First-principles data

Task: estimate the PET-MAD-S 1.6 (machine-learned potential) result for Ga3Al2N2As3 (I-4m2).
Answer: c44 70.72 GPa, ν_VRH 0.260, estimated Vickers hardness (empirical correlation) 8.530 GPa, longitudinal acoustic velocity (polycrystalline average) 5.928 km s⁻¹, transverse wave speed cT in a polycrystalline solid 3.377 km s⁻¹ and Debye temperature (elastic) 432.1 K

Q: What does DFT-LDA give for Sr3CaHg2Ge2 (P-4m2)?
A: The highest zone-center phonon frequency of the computed cell is 172.3 cm-1 and the energy of mixing ΔE_mix (reference states: Sr2HgGe and Ca2HgGe, both in space group Fm-3m) is 8.197 meV per atom.